Computed values

When Bi substituting for Te (Bi(Te)) (next to 3 Ta) in ScTaSe2Te2 (P3m1) (12.5% Bi doping) is calculated with optB88-vdW, the DOS near E_F (about ±0.4 eV) is 0.553 states/eV per atom.

We ran PW91 on Fe3CoNi8 (Pmmm) and found that its DOS near E_F (about ±0.4 eV) is 0.826 states/eV per atom, its spin polarization around the Fermi energy is -55.22 % and its largest atomic spin magnetic moment is 2.903 μ_B.

When Ga substituting for Si in SiSn (R-3m) (1 in 14) is calculated with DFT (LDA), the DOS near E_F (about ±0.4 eV) is 0.199 states/eV per atom.

When MgCuZn (Imma) is calculated with AM05, the DOS near E_F (about ±0.4 eV) is 0.243 states/eV per atom.